Within transition-state theory on rev-vdW-DF2//r²SCAN+rVV10, bis(ethylcyclopentadienyl)ruthenium adsorbed on a full inhibitor layer of aniline (bound by aniline → C6H6N* + ½ H2; 5.4 per nm²) on clean copper (111) surface (supercell area 1.48 nm², p_gas = 10 Pa) (remark: not checked against measurements; with estimated vibrations) is found to have a log10 θeq of the intact molecule at 250 °C, neglecting reactions of -11.1.
Methoxo(methyl)bis(methylcyclopentadienyl)hafnium adsorbed on H-terminated Si(100)-(2×1), one H per surface dimer atom (supercell area 1.18 nm², p_gas = 10 Pa) was studied in transition-state theory on HSE06-D3(BJ)//r²SCAN+rVV10 (remark: not checked against measurements), where its log10 θeq of the intact molecule at 250 °C, neglecting reactions equals -7.5.
Within transition-state theory on rev-vdW-DF2//r²SCAN+rVV10, bis(ethylcyclopentadienyl)ruthenium adsorbed on a full inhibitor layer of hexamethyldisilazane (bound by SiMe3(NHSiMe3) + H* → SiC3H9* + SiC3H11N; 2.8 per nm²), less one molecule per cell, on amorphous SiO2 surface with an OH density of 4.1 nm⁻² (supercell area 1.45 nm², p_gas = 10 Pa) (remark: not checked against measurements; one patch of a glass that a learned potential made; the slab has a lower form; with estimated vibrations) is found to have a log10 θeq of the intact molecule at 250 °C, neglecting reactions of -8.8.
Tricarbonyl(trimethylenemethane)ruthenium adsorbed on a full inhibitor layer of aniline (bound by aniline → C6H6N* + H*; 2.7 per nm²), less one molecule per cell, on bare NiSi(010), in the setting Pnma, whose b is the shortest axis (1.13 nm² cell, gas at 10 Pa) was studied in transition-state theory on r²SCAN+rVV10 (remark: not checked against measurements; the slab has a lower form; with estimated vibrations), where its log10 θeq of the intact molecule at 250 °C, neglecting reactions equals -6.1.
Within transition-state theory on rev-vdW-DF2//r²SCAN+rVV10, dichlorobis(cyclopentadienyl)hafnium adsorbed on a full inhibitor layer of bis(dimethylamino)dimethylsilane (bound by SiMe2(NMe2)2 → SiC6H17N2* + ½ H2; 1.9 per nm²) on clean ruthenium (0001) surface (supercell area 1.57 nm², p_gas = 10 Pa) (remark: not checked against measurements; with estimated vibrations) is found to have a log10 θeq of the intact molecule at 250 °C, neglecting reactions of -9.2.
Benzoic acid adsorbed on amorphous Si3N4 with 4.3 NH2 and 4.3 NH per nm² (1.16 nm² cell, gas at 10 Pa) was studied in transition-state theory on r²SCAN+rVV10 (remark: not checked against measurements; one patch of a glass that a learned potential made; the slab has a lower form), where its log10 θeq of the intact molecule at 250 °C, neglecting reactions equals -3.1.
Trichloro(cyclopentadienyl)hafnium adsorbed on amorphous TiO2 with 4.1 OH per nm² (1.46 nm² cell, gas at 10 Pa) was studied in transition-state theory on optB88-vdW//r²SCAN+rVV10 (remark: not checked against measurements; one patch of a glass that a learned potential made), where its log10 θeq of the intact molecule at 250 °C, neglecting reactions equals -0.3.
Within transition-state theory on rev-vdW-DF2//r²SCAN+rVV10, bis(ethylbenzene)molybdenum adsorbed on a full inhibitor layer of acetic acid (bound by AcOH → C2H3O2* + ½ H2; 5.6 per nm²) on bare TiN(100) (1.78 nm² cell, gas at 10 Pa) (remark: not checked against measurements; with estimated vibrations) is found to have a log10 θeq of the intact molecule at 250 °C, neglecting reactions of -11.5.
HfCl4 adsorbed on a full inhibitor layer of butylamine (bound by BuNH2 + OH* → C4H10N* + H2O; 4.2 per nm²), less one molecule per cell, on amorphous HfO2 surface with an OH density of 6.7 nm⁻² (supercell area 1.19 nm², p_gas = 10 Pa) was studied in transition-state theory on HSE06-D3(BJ)//r²SCAN+rVV10 (remark: not checked against measurements; one patch of a glass that a learned potential made; with estimated vibrations), where its log10 θeq of the intact molecule at 250 °C, neglecting reactions equals 0.0.
Octylphosphonic acid adsorbed on bare Mo(110) (1.54 nm² cell, gas at 10 Pa) was studied in transition-state theory on r²SCAN+rVV10 (remark: crowded by its periodic images), where its log10 θeq of the intact molecule at 250 °C, neglecting reactions equals 0.0.
Within transition-state theory on optB88-vdW//r²SCAN+rVV10, MoCl5 adsorbed on a full inhibitor layer of trimethoxy(propyl)silane (bound by Si(nPr)(OMe)3 → SiC5H13O2* + CH3O*; 1.3 per nm²), less one molecule per cell, on bare C54-TiSi2(001) (1.57 nm² cell, gas at 10 Pa) (remark: not checked against measurements; the slab has a lower form; with estimated vibrations) is found to have a log10 θeq of the intact molecule at 400 °C, neglecting reactions of 0.0.
Within transition-state theory on ωB97M-V//r²SCAN+rVV10, H2 adsorbed on amorphous Ta2O5 with 4.7 OH/nm², functionalized by O-H* + MoO2Cl2 → O-MoO2Cl* + HCl (supercell area 1.27 nm², p_gas = 10 Pa) (remark: not checked against measurements; one patch of a glass that a learned potential made; the precursor's own reaction is doubtful; the reference surface relaxed to a lower form; the slab has a lower form) is found to have a log10 θeq of the intact molecule at 250 °C, neglecting reactions of -7.8.